Calculated properties

Calculations on HCOO adsorbed on PF3-precovered Rh(111) with 3.0 PF3 per nm² (1.01 nm² cell) with rev-vdW-DF2 yield a shortest bond from adsorbate O to surface Rh of 2.09 Å, a O-C bond length within the adsorbate of 1.27 Å and a C-H bond length within the adsorbate of 1.11 Å.